DFT results

With r²SCAN, we obtain for GeRuV2 (F-43m, No. 216) a net magnetic moment of 0.48 μB per atom.
Calculations on Dy2O2Pb(103) surface (I4/mmm, No. 139) with r²SCAN yield a work function of 3.37 eV.
Calculations on As4Co3Cr(10-1) surface (Pm, No. 6) with r²SCAN yield a surface energy of 1.11 J/m².
Calculations on SrZn2O3 (Cmc21) with HSE yield a complexity factor of the holes in HSE06 of 1.5, a hole mass in HSE06, in the lightest direction of 0.99 mₑ, a hole mass in HSE06, in the heaviest direction of 8.48 mₑ, a least vertical distance from the holes' band to the next, near its edge, in HSE06 of 0.05 eV, an assured complexity factor of the holes in HSE06 of 1.5 and an assured density-of-states mass of the holes in HSE06 of 2.36 mₑ.
With r²SCAN, we obtain for BCo6Hf2 (Fm-3m, No. 225) a volume of 11.7 Å³ per atom.
With HSE, we obtain for BiInO3 (Pna21) a lattice thermal conductivity along a at 300 K by the Boltzmann equation in HSE06 of 2.22 W/(m K), a lattice thermal conductivity along b at 300 K by the Boltzmann equation in HSE06 of 2.05 W/(m K), a lattice thermal conductivity along c at 300 K by the Boltzmann equation in HSE06 of 1.57 W/(m K), a free path beyond which half of the heat is carried at 300 K by the Boltzmann equation in HSE06 of 21.9 nm, a mean lattice thermal conductivity with one isotope of each element at 300 K by the Boltzmann equation in HSE06 of 1.95 W/(m K) and a share of the heat-carrying phonons' scattering that is by four-phonon collisions at 300 K by the Boltzmann equation in HSE06 of 22.6 %.
With Meep, on r2SCAN, we obtain for Sc4Mg3Al (P4/mmm) a contrast of the mask's dense lines of 91.8 % and a mask's difference in best focus between two pitches of 14.4 nm.
With r2SCANh, we obtain for Ag2HgSe3SnTe (Cm, No. 8) a net magnetic moment of 0.00 μB per atom.
With r²SCAN, we obtain for LaMg2Ni9(10-11) surface (R-3m, No. 166) a surface energy of 1.76 J/m².
Measurements on LaN (rock salt, Fm-3m) find a formation enthalpy of -302 kJ/mol. Calculations on wurtzite lanthanum nitride with r²SCAN yield a formation energy of -1.50 eV per atom.
Calculations on Ag2C2CaO6 (R-3, No. 148) with optB86b-vdW yield a density of 4.54 g/cm³ and an energy above competing phases of 36 meV/atom.
With r²SCAN, we obtain for Ba2C2Rh (P-3m1, No. 164) a bulk modulus of 62 GPa.
With Boltzmann equation in r2SCAN+U, we obtain for MnFe3O5 (Cmcm) a share of the lattice thermal conductivity that is tunnelling between modes at 300 K by the Boltzmann equation in r2SCAN+U of 12.25 % and a mean width of the phonons, as a share of their frequency, at 300 K by the Boltzmann equation in r2SCAN+U of 3.31 %.
Calculations on WAs14O24 (P1) with HSE yield a calculated least direct gap of 4.86 eV, a density of 3.54 g/cm³ and an energy above competing phases of 87 meV/atom.
Calculations on ordered GaSb0.5P0.5 (I-42d, No. 122) with r²SCAN yield a net magnetic moment of 0.00 μB per atom.
With HSE, we obtain for thiospinel MnS4Sc2 a calculated band gap of 2.36 eV.
With HSE, we obtain for clinopyroxene CaMnO6Si2 a birefringence at 193 nm on HSE06's bands of 0.028 and a refractive index at 193 nm on HSE06's bands of 1.90.
Calculations on FeLaO6SnSr (P21, No. 4) with r2SCAN+U, with HSE06's ε∞ yield a highest vibration at Γ, with the longitudinal shift of 709 cm⁻¹.
With HSE, we obtain for MgHg4S5 (I-4m2) a calculated least direct gap of 0.96 eV.
Calculations on ordered HgGeAs0.5P1.5 (C2, No. 5) (temperature: 300, mass of: Hg, mass: 112.4) with Boltzmann equation in r2SCAN, with Hg's mass set to 112.4 yield a mean width of the phonons, as a share of their frequency, at 300 K by the Boltzmann equation in r2SCAN, with one element's mass changed of 1.79 %, a share of the lattice thermal conductivity that is tunnelling between modes at 300 K by the Boltzmann equation in r2SCAN, with one element's mass changed of 2.32 %, a share of the heat-carrying phonons' scattering that is by four-phonon collisions at 300 K by the Boltzmann equation in r2SCAN, with one element's mass changed of 19.2 % and a free path beyond which half of the heat is carried at 300 K by the Boltzmann equation in r2SCAN, with one element's mass changed of 90.1 nm.
With r2SCAN+rVV10, we obtain for K2S7Sb4(110) surface (C2/c, No. 15) a surface energy of 0.31 J/m².
Calculations on double perovskite Ba2MoO6Zn(110) surface with r2SCAN+rVV10 yield an ionization potential of 5.68 eV.
With r2SCANh, we obtain for ordered BeGeAs0.5P1.5 (C2, No. 5) a volume of 17.9 Å³ per atom.
Calculations on scheelite hafnium germanate (temperature: 300) with Boltzmann equation in the hybrid HSE06 yield a mean lattice thermal conductivity at 300 K by the Boltzmann equation in HSE06 of 12.36 W/(m K), a lattice thermal conductivity in its worst direction at 300 K by the Boltzmann equation in HSE06 of 9.59 W/(m K), a ratio of the best direction's lattice thermal conductivity to the worst's at 300 K by the Boltzmann equation in HSE06 of 1.43, a mean width of the phonons, as a share of their frequency, at 300 K by the Boltzmann equation in HSE06 of 1.09 % and a share of the lattice thermal conductivity that is tunnelling between modes at 300 K by the Boltzmann equation in HSE06 of 3.01 %.
With r²SCAN, we obtain for Ga2LaMg3(100) surface (C2/m, No. 12) a work function of 3.52 eV.
Calculations on PtSbSe (P213, No. 198) with r²SCAN yield a volume of 21.8 Å³ per atom.
With r²SCAN, we obtain for Ni2Tb2Zn(112) surface (Immm, No. 71) (spin-unpolarized) a work function of 3.36 eV.
With r²SCAN, we obtain for the (112) surface of CdZnS2 (P-4m2) a surface energy of 0.48 J/m².
With r²SCAN, we obtain for AuOZr3 (Cmcm, No. 63) a net magnetic moment of 0.00 μB per atom.
Calculations on CoScSi (Pnma, No. 62) with GGA-PBEsol yield a density of 5.16 g/cm³, an energy above competing phases of -67 meV/atom and a states at Fermi level of 0.50 per eV per atom.
With r²SCAN, we obtain for O11Sr4V4 (R-3m, No. 166) a volume of 13.1 Å³ per atom.
Calculations on Bi2ClNdO4 (P4/mmm, No. 123) with r2SCAN+rVV10 yield a density of 8.00 g/cm³ and an energy above competing phases of -65 meV/atom.